Computed values

## copper(I) iodide, two-dimensional crystal
r²SCAN+D3(BJ) results
ionization potential: 4.96 eV

## Bi$_2$Se$_2$Te, two-dimensional crystal, bilayer, one layer rotated by 180°, Se directly above Te
r²SCAN results
ionization potential: 5.84 eV

## AsSbSe$_2$Te, two-dimensional crystal, bilayer, one layer rotated by 180°, Se directly above Te
vdW-DF-cx results
remark: doubtful
ionization potential: 5.31 eV

## BiSbSe$_3$, two-dimensional crystal, bilayer, one layer rotated by 180°, Se directly above Sb
PBE+D3(BJ) results
remark: doubtful
ionization potential: 5.34 eV

## MoSSe, two-dimensional crystal, bilayer, parallel stacking, Se above a hollow site
HSE results
remark: doubtful
ionization potential: 6.18 eV

## gallium(II) sulfide, two-dimensional crystal, two monolayers stacked with a 180° twist, sulfur above sulfur
HSE06@PBE results
ionization potential: 6.57 eV

## Cd$_2$PCl, two-dimensional crystal
r²SCAN+D3(BJ) results
remark: doubtful
ionization potential: 4.41 eV

## magnesium iodide, two-dimensional crystal, two monolayers in the same orientation, iodine above iodine
HSE results
ionization potential: 7.00 eV

## tin disulfide, two-dimensional crystal
PBE+D3(BJ) results
ionization potential: 6.74 eV

## InGaSSe, two-dimensional crystal, bilayer, one layer rotated by 180°, Se directly above Ga
r²SCAN+D3(BJ) results
remark: doubtful
ionization potential: 5.96 eV

## tungsten disulfide, two-dimensional crystal, two monolayers in the same orientation, sulfur above sulfur
HSE06@PBE results
ionization potential: 5.73 eV

## gallium selenide, two-dimensional crystal, 2L, parallel, top-layer Se over bottom-layer Ga
r²SCAN+D3(BJ) results
ionization potential: 5.70 eV

## InGaSe2, sheet
PBE+D3(BJ)+SOC results
remark: doubtful
ionization potential: 5.74 eV

## BiSbSTe$_2$, two-dimensional crystal, 2L, parallel, top-layer Te over bottom-layer Sb
PBE+D3 results
remark: doubtful
ionization potential: 4.90 eV

## boron nitride, two-dimensional crystal, 2L, parallel, top-layer N over bottom-layer B
rev-vdW-DF2 results
remark: doubtful
ionization potential: 5.90 eV

## molybdenum disulfide, two-dimensional crystal, bilayer, one layer rotated by 180°, S directly above Mo
GGA-PBE results
ionization potential: 5.43 eV

## HfSSe, two-dimensional crystal, two monolayers in the same orientation, sulfur above sulfur
DFT-LDA results
remark: doubtful
ionization potential: 5.82 eV

## SrPbPI, two-dimensional crystal
HSE results
remark: doubtful
ionization potential: 6.53 eV

## indium monoselenide, two-dimensional crystal, two monolayers stacked with a 180° twist, selenium above selenium
PBE+D3 results
ionization potential: 5.81 eV

## Bi2Te3, sheet, two layers, turned 180°, Te over Te
DFT-LDA results
ionization potential: 5.31 eV

## Sb2Se2Te, sheet
r²SCAN results
remark: doubtful
ionization potential: 5.06 eV

## platinum diselenide, two-dimensional crystal
r²SCAN results
ionization potential: 5.94 eV

## WSe2, sheet
r²SCAN results
ionization potential: 5.29 eV

## platinum disulfide, two-dimensional crystal, two monolayers stacked with a 180° twist, sulfur above sulfur
GGA-PBE results
ionization potential: 6.05 eV